First-principles data

Sr2Cu(AsO4)2 [C2/m] by r²SCAN+U -> largest local spin moment inside an integration sphere 0.71 μB
Zr3As2 [Pnma] by r2SCAN meta-GGA -> shear modulus 67.1 GPa, modulus of elasticity 172 GPa, Poisson ratio (ν) 0.28, theoretical density 6.96 g/cm³, hydrostatic bulk modulus 133 GPa, universal anisotropy 0.45
AgPd2Ca3 [Cmmm] by r2SCAN meta-GGA -> width of the hyperbolic region 0.00 eV, interband ε2 averaged over 800–2500 nm 33
Ba3GeO [I4/mcm] by r²SCAN+rVV10 -> first-order pressure coefficient of the electronic gap -20.5 meV/GPa, calculated bandgap volume deformation potential αV 0.88 eV, calculated volume deformation potential of the minimum direct band gap 0.88 eV, hydrostatic bulk modulus 42.7 GPa
PaPbNS2 [P4/nmm] by r²SCAN+rVV10 -> VB1–VB2 splitting 0.00 eV
Bi2SnSc6Te3 [C2/m] by r²SCAN+rVV10 -> real permittivity ε′ at 633 nm 6.6, ε2 at 633 nm 12
ZrLa2S5 [Pnma] by r2SCAN meta-GGA -> conduction-band effective mass along b 0.72 m_0, conduction-band effective mass along c 0.84 m_0, electron effective mass along a 1.1 m_0
CsCaVO4 [P21/m] by r2SCAN meta-GGA -> formation enthalpy -2.82 eV/atom
Ga6Yb [P4/nbm] by r2SCAN meta-GGA -> electronic density of states at the Fermi level N(EF) 0.32 per eV per atom
AgBi2RuO8 [Cmmm], 99Ru Mössbauer spectrum by r2SCAN meta-GGA -> δ(Ru) relative to metallic Ru -0.02 mm/s, Ru quadrupole coupling constant -0.38 mm/s, electric field gradient (EFG) Vzz at ruthenium nuclei -4.89 ×10²¹ V/m², Ru quadrupolar asymmetry parameter ηQ 0.78
Mg2Ti4O9 [P-3c1] by r²SCAN+U -> calculated electronic band gap 0.40 eV
Na4(O2)F5 [C2/m] by r2SCAN meta-GGA -> oxygen 2p occupation number per atom 3.5, occupied O 2p band centre relative to the VBM -6.90 eV, fluorine 2p occupation number per atom 5.7, occupied F 2p band centre relative to the VBM -1.31 eV
KEr2CuSe4 [Cmcm] by r2SCAN meta-GGA -> formation enthalpy -1.75 eV/atom
CmSiS3 [P21/c] by r2SCAN meta-GGA -> m* of holes at 23° from the normal to (100) 0.72 m_0, hole eff. mass (2° from [10−1]) 1.6 m_0, effective hole mass parallel to b 2.5 m_0
C16H15Cl2NO2S [P-1] by r²SCAN+rVV10 shifted to the HSE06 gap -> refractive index extrapolated to infinite wavelength 1.77, high-frequency dielectric constant 3.13, n at 589 nm 1.81, birefringence in the long-wavelength limit 0.223, birefringence value (Δn) at λ = 589 nm 0.256, νd 25
Os3UK2O12 [C2] by r2SCAN meta-GGA -> osmium 5d occupation number per atom 5.2, occupied Os 5d band center relative to the Fermi level -4.82 eV, oxygen 2p occupation number per atom 4.7, occupied O 2p band center relative to the Fermi level -4.20 eV